Simulation summary

Task: estimate the HSE06 result for C<sub>3</sub>H<sub>6</sub>Br<sub>2</sub>Cu<sub>2</sub>N<sub>6</sub> (P2<sub>1</sub>/m).
Answer: calculated energy band gap 4.07 eV

Q: What does r2SCAN+rVV10 give for CoY<sub>6</sub>Sb<sub>2</sub> (P-62m)?
A: The calculated energy band gap is 0.00 eV.

Q: What does r²SCAN give for Au<sub>3</sub>HfSc<sub>2</sub> (Cmmm)?
A: The calculated energy band gap is 0.00 eV.

Experimentally, WS2 (R3m) has an optical gap of 2.07 eV (3R).
Q: What does HSE06 give for 3R-tungsten disulfide?
A: The calculated energy band gap is 1.60 eV.

In the lab, CuSeO3 (phase not stated) shows a band gap of 3.9 eV.
Task: estimate the HSE06 result for copper selenite (CuSeO<sub>3</sub>) (P2<sub>1</sub>/c).
Answer: calculated energy band gap 3.68 eV

Q: What does HSE06 give for Sr2InBiAs (P21/m)?
A: The calculated energy band gap is 0.00 eV.

Q: What does r²SCAN give for plutonium(III) oxysulfide (Pu<sub>2</sub>O<sub>2</sub>S) (P6<sub>3</sub>/mmc)?
A: The calculated energy band gap is 0.00 eV.

Q: What does r2SCAN+rVV10 give for BiSr (C2/m)?
A: The calculated energy band gap is 0.00 eV.

Q: What does HSE06 give for UHg<sub>3</sub>Cl<sub>6</sub> (C2/c)?
A: The calculated energy band gap is 0.00 eV.

Task: estimate the HSE06 result for C6H4O2NCl (P-1).
Answer: calculated energy band gap 4.08 eV

Q: What does r2SCAN+rVV10 give for Cu<sub>2</sub>CsI<sub>2</sub>Cl (P2<sub>1</sub>/m)?
A: The calculated energy band gap is 2.39 eV.

Task: estimate the HSE06 result for In6IrO12 (R-3).
Answer: calculated energy band gap 1.88 eV